Simulation summary

At the HSE06 level, Sb substituting for In in zinc-blende InP shows a most positive stable charge state of 2 e and a lowest stable charge state of 0.00 e.